DFT results

Compound, Space group, Method, Shear elastic modulus [GPa], Young modulus [GPa], Transverse contraction ratio, ρ [g/cc], Bulk modulus (K) [GPa], Universal anisotropic index, expt.
MgKBO3, "P213, No. 198", r2SCAN, 26.0, 68.6, 0.32, 2.57, 62.1, 0.08, "density = 2.543 g/cm³ (powder, X-ray density, X-ray diffraction)"
Gd2O2CN2, "P-3m1, No. 164", r2SCAN, 26.6, 74.5, 0.40, 6.31, 123, 4.9, -
Fe3ScGe2, "P63/mmc, No. 194", r2SCAN, 56.2, 144, 0.28, 6.71, 105, 0.46, -
MnBaSbF, "P4/nmm, No. 129", r²SCAN+rVV10, 27.6, 69.6, 0.26, 5.72, 47.7, 0.89, -